compound & space group & case & method & result \\
\hline
Ni9H & #139 & transition: Curie & PBE force theorem & force-theorem Weiss temperature 365 K; width of the magnon spectrum from force-theorem calculations 437 meV; spin-wave stiffness constant (magnetic force theorem) 659 meV Å² \\
Mn2Co5Sb & #141 & transition: Curie & PBE force theorem & force-theorem Weiss temperature 1169 K; width of the magnon spectrum from force-theorem calculations 745 meV; spin-wave stiffness constant (magnetic force theorem) 418 meV Å² \\
FeCoSi & #164 & transition: Curie & PBE force theorem & force-theorem Weiss temperature 930 K; width of the magnon spectrum from force-theorem calculations 581 meV; spin-wave stiffness constant (magnetic force theorem) 414 meV Å² \\
RbMnF4 & #14 & transition: Curie & PBE force theorem & force-theorem Weiss temperature 29 K \\
YCo4Ni & #191 & transition: Curie & PBE force theorem & force-theorem Weiss temperature 1166 K; width of the magnon spectrum from force-theorem calculations 501 meV; spin-wave stiffness constant (magnetic force theorem) 632 meV Å² \\
Fe2Co4AlSi & #123 & transition: Curie & PBE force theorem & force-theorem Weiss temperature 1304 K; width of the magnon spectrum from force-theorem calculations 718 meV; spin-wave stiffness constant (magnetic force theorem) 492 meV Å² \\
K2MnCl5 & #123 & transition: Néel & PBE force theorem & force-theorem Weiss temperature -427 K; width of the magnon spectrum from force-theorem calculations 64 meV; speed of spin waves within the force-theorem approach 46.9 km/s \\
FeV2Se4 & #12 & transition: Néel & PBE force theorem & force-theorem Weiss temperature -237 K \\